Calculated properties

Q: What does PBE give for Ru2NiCu(11-20) surface (R-3m, no. 166) (6.5-Å-thick slab)?
A: The calculated bandgap is 0.0 eV.